- hydrogen interstitial near the interface of nitrided SiO2 on polar 4H-SiC surfaces, in a-SiO2 at a distance of 0.3 Å from interface 2, where the 4H-SiC (000-1) C face meets nitrided SiO2, attached to 1 N when q = +1 and 1 C when q = -1: HISS (remark: one site in one model; includes a wider rearrangement of the stack; its rebonding leaves an atom further out short of a bond; the same calculation in HSE06 missed its lab check) effective correlation energy U (charge 0) 0.10 eV